Relaxed structures from a DFT study of H on N's site at the threading mixed (a+c) dislocation in AlN (P63mc)

They can include metastable forms and reference structures, such as a clean host or a free molecule. Learned potentials proposed many of the starting structures, and made any amorphous part.

The defect in the dipole's cell (Al336HN335), relaxed in r2SCAN:
672
Lattice="18.421 -18.8895 1.8583 18.7425 18.8895 -2.6399 0 0 9.9566" pbc="T T T"
N 13.545 11.768 -1.681
N 22.885 11.665 -1.554
N 16.703 11.733 -1.467
Al 27.474 7.276 -1.43
N 19.825 11.696 -1.428
N 15.287 14.493 -1.357
Al 25.927 9.881 -1.282
N 21.542 14.381 -1.285
N 18.454 14.415 -1.248
Al 26.071 4.594 -1.058
Al 24.435 7.222 -1.088
Al 13.501 9.922 -1.134
Al 15.118 7.192 -0.989
Al 22.87 9.882 -1.006
Al 24.449 12.536 -1.029
N 17.299 17.15 -0.971
N 20.374 17.098 -0.978
Al 18.267 7.209 -0.879
Al 21.373 7.204 -0.91
Al 16.656 9.911 -0.935
Al 19.786 9.895 -0.892
Al 15.135 12.644 -0.925
Al 27.923 2.032 -0.773
Al 16.849 4.51 -0.789
Al 19.974 4.517 -0.761
Al 23.049 4.524 -0.837
Al 18.293 12.597 -0.794
Al 21.396 12.574 -0.827
Al 31.407 1.172 -0.705
Al 24.876 1.856 -0.655
Al 34.468 0.967 -0.633
Al 18.703 1.818 -0.567
Al 21.795 1.819 -0.587
Al 16.943 15.332 -0.602
Al 20.052 15.285 -0.579
Al 23.605 -0.879 -0.358
N 31.893 4.728 -0.395
Al 26.642 -0.791 -0.343
Al 29.545 -0.51 -0.343
Al 18.889 18.008 -0.272
Al 25.468 -3.574 -0.078
Al 9.438 0.449 -0.062
Al 33.387 3.687 -0.132
N 30.382 -4.326 0.014
N 7.085 4.404 -0.007
Al 6.539 0.777 0.058
Al 3.475 0.866 0.063
Al 27.187 -6.279 0.216
Al 13.184 -3.67 0.231
Al 28.657 -3.536 0.159
N 28.943 4.724 0.274
N 8.833 7.083 0.318
Al 5.414 3.532 0.393
N 27.419 7.294 0.449
N 10.374 4.256 0.491
N 10.407 9.892 0.481
Al 30.361 -6.162 0.579
N 8.71 -4.647 0.621
Al 8.612 3.423 0.609
Al 30.547 4.031 0.595
N 25.885 9.907 0.602
Al 11.765 -6.349 0.695
Al 7.187 6.194 0.712
N 11.968 7.098 0.669
N 7.163 -7.253 0.779
N 26.048 4.582 0.823
N 24.411 7.225 0.799
N 13.523 9.924 0.783
N 32.682 -1.606 0.925
Al 29.004 6.469 0.853
N 15.133 7.179 0.923
N 22.845 9.897 0.885
N 24.4 12.575 0.858
Al 10.25 -8.99 0.958
Al 10.264 -3.854 0.982
N 13.689 4.401 0.974
N 18.277 7.202 1.024
N 21.371 7.202 0.986
Al 27.463 9.044 1.024
N 16.664 9.914 0.971
N 19.778 9.903 1.007
N 15.15 12.658 0.983
Al 32.238 -3.41 1.141
N 28.01 1.992 1.1
N 16.87 4.488 1.119
N 19.992 4.502 1.139
N 23.06 4.509 1.056
Al 10.361 6.108 1.057
N 18.279 12.614 1.108
N 21.363 12.6 1.069
Al 8.736 -6.394 1.189
N 5.807 -4.563 1.158
N 31.414 1.365 1.18
N 24.924 1.824 1.247
Al 11.94 8.951 1.215
N 34.471 1.025 1.277
N 12.511 1.606 1.338
N 15.624 1.759 1.323
N 18.728 1.797 1.336
N 21.825 1.8 1.315
Al 25.981 6.369 1.297
N 20.002 15.318 1.322
N 16.899 15.351 1.302
Al 27.614 3.776 1.36
Al 13.563 6.246 1.43
Al 24.405 9 1.363
Al 13.523 11.758 1.381
N 7.787 -1.959 1.499
N 20.549 -0.909 1.549
N 23.629 -0.902 1.544
N 26.667 -0.836 1.544
N 29.603 -0.777 1.539
Al 22.935 6.31 1.545
Al 15.081 9.007 1.472
Al 22.902 11.661 1.535
N 4.712 -1.83 1.603
N 11.329 -1.325 1.637
N 14.369 -0.993 1.64
N 17.461 -0.918 1.579
Al 34.278 -0.808 1.637
Al 12.17 3.432 1.552
Al 24.632 3.636 1.648
Al 16.724 6.306 1.606
Al 19.849 6.309 1.64
Al 18.225 9.007 1.587
Al 21.332 8.991 1.553
Al 16.691 11.716 1.601
N 18.844 18.047 1.627
N 22.305 -14.395 1.714
N 19.185 -14.344 1.721
Al 7.368 -3.738 1.721
Al 31.396 -0.47 1.717
Al 15.336 3.577 1.727
N 33.352 3.772 1.742
Al 19.823 11.686 1.651
Al 15.259 14.447 1.702
N 19.261 -3.611 1.765
N 22.361 -3.619 1.755
N 25.49 -3.594 1.836
N 9.414 0.482 1.8
Al 18.469 3.61 1.786
Al 21.569 3.611 1.763
Al 18.43 14.388 1.824
Al 21.528 14.359 1.798
Al 18.815 -17.984 1.946
N 16.128 -14.277 1.856
N 20.921 -11.691 1.873
N 24.07 -11.749 1.94
N 22.548 -9.025 1.945
N 20.947 -6.317 1.887
N 24.072 -6.328 1.938
N 16.188 -3.627 1.867
N 6.549 0.819 1.948
Al 26.559 1.02 1.914
N 17.824 -11.645 1.956
N 19.429 -8.991 1.957
N 17.852 -6.3 1.962
Al 4.375 -3.638 1.976
N 28.626 -3.588 2.048
Al 14.141 0.835 2.018
N 3.495 0.897 1.962
Al 17.219 0.898 2.001
Al 20.312 0.907 1.99
Al 23.416 0.923 1.959
Al 29.738 1.869 1.984
N 25.69 -9.05 2.076
N 16.347 -8.963 2.116
N 27.207 -6.308 2.128
N 13.159 -3.748 2.098
Al 32.997 1.988 2.074
Al 17.28 17.112 2.124
Al 20.349 17.071 2.101
Al 20.708 -15.301 2.212
N 14.775 -11.578 2.206
N 14.785 -6.326 2.177
Al 19.039 -1.8 2.221
Al 22.124 -1.799 2.207
Al 25.2 -1.759 2.241
Al 28.181 -1.796 2.178
Al 11.174 0.523 2.185
Al 17.636 -15.264 2.281
Al 15.965 -1.819 2.289
Al 9.491 -1.495 2.34
Al 6.332 -1.016 2.28
Al 3.225 -0.924 2.334
N 5.437 3.57 2.3
Al 19.357 -12.586 2.443
Al 22.459 -12.626 2.429
N 13.269 -8.947 2.426
Al 20.828 -4.507 2.391
Al 23.944 -4.504 2.425
Al 12.911 -1.959 2.396
N 30.382 3.708 2.368
Al 20.977 -9.908 2.514
Al 19.409 -7.199 2.527
Al 22.509 -7.218 2.509
N 30.407 -6.169 2.5
Al 17.753 -4.5 2.458
N 8.625 3.43 2.499
Al 16.304 -12.54 2.612
N 11.721 -11.558 2.624
Al 17.895 -9.879 2.607
Al 24.097 -9.946 2.569
Al 25.639 -7.227 2.627
N 11.715 -6.321 2.574
Al 27.091 -4.483 2.597
N 7.216 6.216 2.621
Al 16.35 -7.19 2.685
Al 14.727 -4.539 2.651
Al 8.184 1.587 2.656
Al 5.095 1.74 2.659
Al 2.006 1.799 2.659
Al 31.955 4.632 2.748
N 28.958 6.39 2.727
Al 27.243 -9.968 2.77
N 10.2 -8.968 2.838
N 10.139 -3.642 2.756
N 8.85 8.918 2.828
Al 14.842 -9.832 2.855
Al 28.8 -7.152 2.89
N 27.422 9.006 2.906
Al 13.303 -12.435 2.971
Al 13.298 -7.185 2.996
N 32.15 -3.446 3.004
N 10.417 6.112 2.979
N 8.681 -6.343 3.068
Al 11.702 -4.534 3.091
Al 30.437 -4.343 3.104
Al 7.087 4.365 3.056
N 11.973 8.942 3.132
Al 11.789 -9.821 3.239
N 27.527 3.666 3.234
N 25.936 6.323 3.183
N 13.59 6.232 3.341
N 24.37 8.978 3.251
N 13.545 11.765 3.297
Al 10.26 -7.223 3.435
N 12.149 3.444 3.444
Al 29.059 4.661 3.425
N 22.898 6.283 3.439
Al 8.803 7.071 3.379
N 15.098 9.004 3.382
N 21.315 8.983 3.449
N 22.887 11.664 3.424
N 34.241 -0.77 3.526
N 24.568 3.59 3.539
N 16.72 6.293 3.511
N 19.826 6.29 3.54
N 18.224 9.003 3.49
Al 10.379 9.888 3.543
N 16.708 11.725 3.509
N 19.826 11.695 3.55
N 7.271 -3.654 3.586
Al 29.661 -0.477 3.57
N 31.445 -0.374 3.581
N 15.314 3.557 3.634
Al 10.422 4.285 3.578
Al 27.486 7.263 3.554
N 15.297 14.469 3.613
Al 8.827 -4.609 3.737
N 29.471 1.296 3.68
N 18.436 3.585 3.689
N 21.522 3.577 3.662
Al 11.95 7.108 3.729
Al 25.932 9.875 3.696
N 18.452 14.413 3.729
N 21.542 14.38 3.693
N 18.832 -17.95 3.848
N 26.465 0.951 3.819
Al 13.501 9.92 3.844
Al 7.21 -7.237 3.877
N 4.309 -3.594 3.868
N 14.114 0.801 3.914
N 17.184 0.865 3.901
N 20.27 0.872 3.891
N 23.363 0.879 3.861
Al 26.08 4.59 3.926
Al 24.439 7.22 3.891
Al 24.451 12.534 3.949
Al 32.625 -1.612 4.001
N 32.981 2.08 3.958
Al 13.666 4.444 4.036
Al 15.119 7.191 3.989
Al 16.658 9.907 4.043
Al 22.872 9.88 3.972
N 17.271 17.136 4.025
N 20.366 17.096 4.004
N 20.726 -15.271 4.115
N 19.007 -1.831 4.121
N 22.108 -1.83 4.11
N 25.235 -1.792 4.147
N 28.372 -1.677 4.126
N 11.156 0.556 4.06
Al 23.054 4.522 4.142
Al 18.268 7.208 4.099
Al 21.375 7.203 4.069
Al 19.787 9.893 4.086
Al 15.141 12.63 4.051
N 17.64 -15.228 4.178
N 15.927 -1.856 4.185
N 9.434 -1.388 4.245
N 6.275 -0.963 4.183
N 3.172 -0.879 4.235
Al 27.929 2.021 4.248
Al 16.85 4.509 4.189
Al 19.976 4.516 4.217
Al 18.294 12.594 4.183
Al 21.397 12.574 4.151
N 19.357 -12.562 4.34
N 22.473 -12.599 4.332
Al 5.821 -4.586 4.256
N 20.806 -4.525 4.292
N 23.944 -4.518 4.333
N 12.893 -2.012 4.275
Al 34.443 0.999 4.341
Al 24.883 1.85 4.324
N 20.975 -9.896 4.415
N 19.388 -7.204 4.424
N 22.506 -7.22 4.413
N 17.715 -4.525 4.352
Al 12.511 1.673 4.408
Al 15.607 1.79 4.398
Al 18.706 1.817 4.411
Al 21.8 1.818 4.391
Al 16.934 15.317 4.38
Al 20.049 15.283 4.4
N 16.282 -12.511 4.501
N 17.875 -9.868 4.5
N 24.112 -9.934 4.477
N 25.66 -7.221 4.539
N 14.668 -4.571 4.535
N 27.134 -4.456 4.511
N 8.135 1.649 4.547
Al 17.342 -17.04 4.575
N 16.308 -7.201 4.574
Al 7.735 -2.037 4.598
Al 20.537 -0.889 4.626
Al 23.635 -0.875 4.623
Al 26.764 -0.795 4.622
Al 31.226 1.501 4.561
N 1.964 1.841 4.559
N 5.056 1.786 4.558
N 31.893 4.837 4.574
N 14.798 -9.841 4.739
Al 4.681 -1.864 4.681
Al 11.3 -1.205 4.734
Al 14.356 -0.949 4.716
Al 17.447 -0.892 4.656
Al 18.872 18.005 4.703
Al 19.218 -14.375 4.804
Al 22.325 -14.423 4.788
N 13.233 -12.478 4.838
N 28.832 -7.162 4.807
Al 19.249 -3.593 4.844
Al 22.347 -3.6 4.829
N 13.241 -7.21 4.88
Al 25.48 -3.568 4.904
Al 9.439 0.449 4.916
Al 33.341 3.74 4.852
Al 16.179 -14.313 4.96
Al 24.065 -11.759 5.01
Al 17.853 -11.659 5.044
Al 20.933 -11.703 4.951
Al 19.438 -8.99 5.039
Al 22.542 -9.023 5.019
Al 17.857 -6.288 5.046
Al 20.94 -6.305 4.965
Al 24.056 -6.311 5.01
N 11.62 -4.612 4.96
N 30.393 -4.322 5
Al 16.187 -3.6 4.952
Al 6.54 0.777 5.036
Al 3.475 0.867 5.041
N 7.085 4.404 4.972
N 11.74 -9.848 5.118
Al 25.673 -9.043 5.144
Al 28.681 -3.458 5.123
Al 16.37 -8.967 5.206
Al 27.197 -6.267 5.194
Al 13.185 -3.671 5.209
Al 14.809 -11.615 5.304
N 10.203 -7.254 5.313
Al 14.806 -6.306 5.271
N 28.947 4.749 5.27
N 8.833 7.084 5.297
Al 5.414 3.532 5.371
N 27.419 7.301 5.43
Al 13.311 -8.962 5.521
Al 30.548 3.845 5.464
N 10.374 4.257 5.47
N 10.407 9.894 5.459
Al 30.358 -6.165 5.555
N 8.71 -4.651 5.598
Al 8.612 3.423 5.588
N 11.968 7.098 5.647
N 25.883 9.91 5.579
Al 11.787 -11.597 5.733
Al 11.766 -6.352 5.673
Al 7.187 6.195 5.69
N 7.165 -7.258 5.757
N 26.056 4.573 5.804
Al 29.01 6.467 5.833
N 24.413 7.223 5.777
N 13.523 9.921 5.761
N 24.398 12.576 5.836
Al 10.253 -8.996 5.935
N 32.564 -1.657 5.894
N 15.134 7.178 5.902
N 22.845 9.897 5.864
Al 10.264 -3.858 5.958
N 13.689 4.401 5.953
N 23.063 4.507 6.034
Al 10.361 6.108 6.035
N 18.278 7.201 6.003
N 21.372 7.201 5.964
Al 27.461 9.048 6.002
N 16.666 9.91 5.95
N 19.778 9.902 5.986
N 15.154 12.645 5.961
N 21.363 12.6 6.047
N 5.808 -4.565 6.136
Al 32.207 -3.477 6.058
N 28.036 1.965 6.126
N 16.871 4.488 6.097
N 19.993 4.502 6.118
N 18.28 12.613 6.086
Al 8.737 -6.398 6.167
N 34.495 1.005 6.239
N 24.929 1.818 6.226
Al 11.94 8.951 6.193
N 12.511 1.607 6.316
N 15.625 1.759 6.302
N 18.73 1.797 6.314
N 21.829 1.799 6.293
Al 27.643 3.777 6.327
Al 25.987 6.365 6.271
Al 24.406 8.998 6.34
N 16.893 15.341 6.286
N 20 15.317 6.301
N 31.435 1.066 6.444
Al 13.563 6.246 6.408
Al 13.523 11.755 6.359
N 17.302 -16.995 6.469
N 7.787 -1.96 6.477
H 29.618 -1.033 6.495
N 20.559 -0.908 6.527
N 23.657 -0.899 6.522
N 26.783 -0.845 6.532
Al 12.17 3.432 6.531
Al 22.937 6.308 6.522
Al 15.082 9.006 6.45
Al 21.333 8.991 6.531
Al 22.902 11.661 6.513
N 4.709 -1.831 6.582
N 11.331 -1.323 6.616
N 14.371 -0.991 6.617
N 17.465 -0.917 6.556
Al 34.208 -0.819 6.575
Al 24.638 3.633 6.624
Al 16.725 6.306 6.585
Al 19.85 6.308 6.618
Al 18.226 9.005 6.566
Al 16.693 11.711 6.581
Al 19.823 11.685 6.629
N 18.83 18.045 6.6
N 22.305 -14.394 6.693
N 19.182 -14.342 6.701
Al 7.369 -3.741 6.698
N 19.265 -3.61 6.743
N 22.369 -3.617 6.733
Al 15.337 3.577 6.705
Al 21.571 3.61 6.741
N 33.326 3.747 6.725
Al 15.257 14.429 6.679
N 16.127 -14.26 6.847
N 16.19 -3.625 6.845
N 25.505 -3.592 6.813
Al 31.24 -0.675 6.841
N 9.413 0.481 6.779
Al 18.47 3.61 6.764
Al 18.429 14.386 6.804
Al 21.527 14.359 6.776
Al 18.812 -17.979 6.923
N 20.921 -11.689 6.851
N 24.071 -11.746 6.919
N 17.824 -11.638 6.936
N 19.43 -8.988 6.936
N 22.549 -9.023 6.924
N 17.855 -6.297 6.94
N 20.95 -6.315 6.865
N 24.076 -6.323 6.916
N 6.549 0.818 6.926
N 3.496 0.896 6.94
Al 23.421 0.923 6.938
Al 26.567 1.017 6.882
Al 4.376 -3.64 6.954
N 28.676 -3.513 7.04
Al 14.141 0.835 6.996
Al 17.22 0.898 6.979
Al 20.315 0.907 6.967
Al 33.024 1.931 7.001
Al 29.822 1.954 6.994
N 16.35 -8.955 7.094
N 25.693 -9.044 7.054
N 27.222 -6.291 7.102
N 13.16 -3.745 7.075
Al 17.257 17.113 7.079
Al 20.341 17.071 7.076
Al 20.706 -15.3 7.191
N 14.771 -11.553 7.186
N 14.786 -6.322 7.155
Al 19.045 -1.798 7.199
Al 22.138 -1.797 7.181
Al 25.24 -1.757 7.197
Al 11.174 0.524 7.163
Al 17.626 -15.259 7.264
Al 15.967 -1.817 7.267
Al 28.254 -1.742 7.332
Al 9.492 -1.499 7.319
Al 6.331 -1.018 7.258
Al 3.22 -0.925 7.312
N 5.436 3.569 7.278
Al 19.355 -12.584 7.421
Al 22.459 -12.625 7.407
N 13.267 -8.935 7.405
Al 17.756 -4.497 7.436
Al 20.832 -4.504 7.369
Al 23.953 -4.498 7.404
Al 12.913 -1.956 7.374
N 30.354 3.742 7.402
Al 20.978 -9.906 7.492
Al 24.099 -9.943 7.547
Al 19.411 -7.197 7.505
Al 22.512 -7.215 7.487
N 30.407 -6.17 7.476
N 8.625 3.43 7.478
Al 16.295 -12.526 7.589
N 11.709 -11.528 7.607
Al 17.895 -9.874 7.585
Al 25.647 -7.216 7.601
N 11.712 -6.315 7.552
Al 14.728 -4.535 7.629
Al 27.116 -4.458 7.558
Al 8.184 1.586 7.634
Al 5.095 1.738 7.637
Al 2.006 1.797 7.636
N 7.215 6.216 7.6
Al 27.244 -9.966 7.748
Al 16.352 -7.184 7.663
N 10.138 -3.638 7.731
Al 31.922 4.622 7.69
N 28.946 6.417 7.713
Al 14.842 -9.817 7.833
N 10.193 -8.955 7.815
N 8.85 8.917 7.806
Al 28.802 -7.15 7.871
N 27.416 9.018 7.885
Al 13.286 -12.403 7.969
Al 13.297 -7.177 7.974
N 8.678 -6.337 8.046
N 32.163 -3.486 7.952
Al 7.087 4.365 8.034
N 10.417 6.112 7.958
Al 11.701 -4.528 8.069
Al 30.454 -4.348 8.09
N 11.973 8.943 8.11
Al 11.782 -9.801 8.219
N 27.52 3.676 8.209
N 25.93 6.327 8.159
N 24.368 8.98 8.23
N 13.59 6.232 8.319
Al 10.257 -7.215 8.414
N 12.149 3.444 8.422
Al 29.045 4.686 8.372
N 22.895 6.283 8.417
Al 8.802 7.071 8.357
N 15.098 9.006 8.36
N 21.313 8.984 8.427
N 34.182 -0.785 8.47
N 24.562 3.591 8.516
N 16.72 6.293 8.49
N 19.824 6.291 8.518
N 18.222 9.006 8.469
Al 10.379 9.887 8.522
N 7.269 -3.652 8.565
N 15.314 3.558 8.612
N 21.519 3.577 8.64
Al 10.422 4.285 8.556
Al 8.826 -4.605 8.717
N 31.193 -0.681 8.709
N 18.435 3.585 8.667
Al 11.95 7.108 8.707
N 18.836 -17.955 8.824
N 4.308 -3.594 8.846
N 23.357 0.879 8.84
N 26.457 0.949 8.784
N 29.553 1.297 8.774
Al 7.209 -7.234 8.855
N 14.113 0.802 8.892
N 17.183 0.865 8.879
N 20.267 0.872 8.869
N 33.011 2.024 8.882
Al 32.629 -1.708 8.991
N 11.155 0.557 9.039
Al 13.665 4.444 9.014
N 20.724 -15.273 9.094
N 19 -1.832 9.098
N 22.089 -1.834 9.083
N 25.18 -1.806 9.099
N 17.635 -15.235 9.161
Al 5.82 -4.585 9.234
N 15.924 -1.856 9.163
N 28.238 -1.705 9.18
N 9.433 -1.387 9.224
N 6.273 -0.962 9.161
N 3.167 -0.879 9.212
N 19.355 -12.565 9.319
N 22.472 -12.601 9.31
N 17.713 -4.526 9.33
N 20.802 -4.528 9.27
N 23.935 -4.524 9.312
N 12.892 -2.011 9.253
N 20.973 -9.898 9.393
N 19.386 -7.206 9.402
N 22.504 -7.223 9.391
Al 12.51 1.673 9.386
Al 15.606 1.79 9.376
Al 17.346 -17.052 9.546
N 16.277 -12.517 9.479
N 17.873 -9.87 9.479
N 24.11 -9.936 9.454
N 25.656 -7.227 9.514
N 14.667 -4.571 9.513
N 27.114 -4.478 9.471
N 8.135 1.648 9.525
N 1.963 1.839 9.537
N 5.055 1.785 9.537
N 16.308 -7.201 9.553
Al 7.733 -2.035 9.576
Al 17.443 -0.893 9.634
Al 20.527 -0.889 9.604
N 14.797 -9.839 9.72
Al 4.678 -1.863 9.658
Al 11.299 -1.205 9.712
Al 14.354 -0.949 9.694
Al 19.215 -14.378 9.78
Al 22.324 -14.424 9.766
N 13.231 -12.471 9.847
N 28.83 -7.162 9.789
Al 19.247 -3.594 9.822
Al 22.341 -3.602 9.807
Al 16.165 -14.325 9.924
Al 20.931 -11.705 9.928
N 13.241 -7.207 9.859
Al 20.938 -6.306 9.942
N 11.618 -4.609 9.938
Al 16.186 -3.6 9.931
Al 24.064 -11.761 9.987
Al 17.85 -11.664 10.02
Al 19.437 -8.992 10.017
Al 22.54 -9.025 9.997
Al 17.856 -6.289 10.024
Al 24.053 -6.316 9.987
N 11.736 -9.836 10.099
Al 25.67 -9.047 10.121
Al 16.37 -8.967 10.185
Al 14.812 -11.614 10.281
N 10.2 -7.249 10.293
Al 14.806 -6.305 10.25
Al 13.312 -8.958 10.5
Al 11.779 -11.584 10.704
N 17.302 -17.007 11.448
